First-principles data

1. zinc-blende beryllium telluride(1 1 0) surface, BeTe termination above BeTe, from the bulk band edges: HSE electron affinity (EA) 2.98 eV
2. beta-lithium orthotantalate [C2/c, No. 15], Li-on-Ta antisite (Li_{Ta}): r2SCAN with HSE06 band edges (2-/3-) triple acceptor level above the valence band 2.90 eV, (2-/3-) triple acceptor level below the conduction band 3.32 eV, (3-/4-) transition level above the valence band 3.23 eV, (3-/4-) transition level below the conduction band 2.98 eV